Calculated properties

formula	space group	case	functional	remark	net magnetic moment μ [μ_B/atom]
Co4Ni8Cu (100) surface	C2/m	thickness t = 7.7 Å	r2SCAN	-	1.1
silver nickelate (001) surface	C2/c	thickness t = 5.0 Å	PBEsol	-	0.3
Ni5Si	Pmmn	-	WC	-	0.1
CuAlF6	R-3	-	LDA+U	-	0.2
Mn5Si (10-10) surface	P-62m	thickness t = 7.3 Å	PBEsol	doubtful	0.0
praseodymium arsenate	I41/a	-	TASK	-	0.3
IrCo7Ni2	C2/m	-	LDA	-	1.2
FeRh5Ga4	P4/mmm	(110) surface, 8.4 Å film	BEEF-vdW	-	0.4